Calculated properties

With r2SCAN, we obtain for MgPd₂ (0 1 3) in Pnma a surface energy of 1.37 J/m2. Calculations on Cu₂HfIn (1 1 1) in Fm-3m with r2SCAN yield a surface energy of 1.69 J/m2. Calculations on Sr₃Hg₂ (0 0 1) in P4/mbm with r2SCAN yield a surface energy of 0.51 J/m2. With r2SCAN, we obtain for Ta₅GaSn₂ (1 0 0) in I4/mcm a surface energy of 2.10 J/m2. Calculations on Cd₂BeTe₃ (3 3 -1) in Cc with r²SCAN+rVV10 yield a surface energy of 0.42 J/m2. Calculations on the (110) surface of BaRhP in P213 with r2SCAN yield a surface energy of 0.90 J/m2. Calculations on SrCdBi₂ (1 0 3) in I4/mmm with r2SCAN yield a surface energy of 0.45 J/m2. With r²SCAN+rVV10, we obtain for tetragonal TlInTe₂ (3 1 0) a surface energy of 0.38 J/m2. With r2SCAN, we obtain for Zr₄C₂O (1 0 1) in C2/m a surface energy of 1.91 J/m2. With r2SCAN, we obtain for ScPtSi (1 0 0) in Pnma a surface energy of 1.77 J/m2. Calculations on AgC₂O₂ (1 0 1) in P2₁/c with r²SCAN+rVV10 yield a surface energy of 0.39 J/m2. With r2SCAN, we obtain for G-phase Nb₆Ni₁₆Si₇ (1 0 0) (spin-restricted) a surface energy of 2.81 J/m2. Calculations on Ca₂Ge₃O₈ (2 2 -1) in C2/m with r2SCAN yield a surface energy of 0.92 J/m2. Calculations on tetragonal Mn₂B (0 0 1) in I4/mcm with r2SCAN yield a surface energy of 2.80 J/m2. With r2SCAN, we obtain for LiMgP (2 1 1) in P-43m a surface energy of 0.99 J/m2. With r2SCAN, we obtain for SrCd₂P₂ (10-11) in P-3m1 a surface energy of 0.51 J/m2. Calculations on Sc₂Te₃ (0001) in R-3c with r2SCAN yield a surface energy of 0.04 J/m2. Calculations on alpha-SrCr₂O₄ (0 1 0) with r2SCAN (remark: may be polar) yield a surface energy of 1.39 J/m2. Calculations on MgTiIn₂ (1 0 0) in P4/mmm with r²SCAN+rVV10 yield a surface energy of 1.19 J/m2. Calculations on HfRuGa (21-30) in P-62m with r2SCAN yield a surface energy of 2.01 J/m2. Calculations on La₃AgO (1 3 0) in Cmcm with r²SCAN+rVV10 yield a surface energy of 0.93 J/m2. Calculations on ZrFe₃ (11-23) in R-3m with r2SCAN yield a surface energy of 2.49 J/m2. Calculations on the (011) surface of ScReAl in Imma with r2SCAN yield a surface energy of 1.91 J/m2. With r²SCAN+rVV10, we obtain for Sc₄MgIn₃ (1 1 0) in I4/mmm a surface energy of 1.33 J/m2.